r2SCAN+rVV10 run on a shorted capacitor of polar (Pca21) Hf0.5Zr0.5O2 (001) between Mo(110) electrodes, 8 cation planes thick, ordered alloy, bcc Mo strained to fit the film, abrupt single-domain model, polarization counted from cubic fluorite, with Ta in place of all the outermost cations and 1/2 O added for each outermost cation at its top interface, polarized toward the top interface, at the interface that the polarization points toward (remark: not checked against measurements) finished: interplanar distance from the film's interfacial cation layer to the nearest electrode plane = 2.52 Å, corrugation of the electrode plane nearest the film = 0.38 Å, σ_Bader (electrode half next to the interface) = 2.94 e/nm², avg. Bader charge, outermost film O = -1.21 e, maximum height of the film's O atoms above its outermost cation plane = 1.01 Å